{"compound": "intermetallic Cr3W2", "space_group": "C2/m", "method": "optB88-vdW", "DOS within ~0.2 eV of EF [states/eV per atom]": 0.689}